Simulation summary

HSE06 on r2SCAN geometries run on amorphous In-Ga mixed oxide with a molar In-to-Ga ratio of 1:5, Ga atom (bonded to 5 O; 3.67 Å from the defect) at interstitial H (charge -1; as a hydroxyl; nearest metals Ga at 2.4 Å, Ga at 2.6 Å, Ga at 2.7 Å, Ga at 2.7 Å and Ga at 2.8 Å) (remark: such values missed their lab check; a learned potential made the glass; metals trap two of the electrons, and in HSE06 such forms are almost never as stable as charge +1) finished: ⁷¹Ga quadrupolar coupling constant C_Q = 11.7 MHz
HSE06 on r2SCAN geometries run on amorphous Ga-Zn oxide (Ga:Zn = 2:1), Ga atom (bonded to 4 O; 3.53 Å from the defect) at interstitial H (charge -1; as H on metal; nearest metals Ga at 1.6 Å, Ga at 3.3 Å, Ga at 3.4 Å, Ga at 3.5 Å and Ga at 3.5 Å) (remark: such values missed their lab check; a learned potential made the glass; usually not the lowest form at this charge) finished: ⁷¹Ga quadrupolar coupling constant C_Q = -15.1 MHz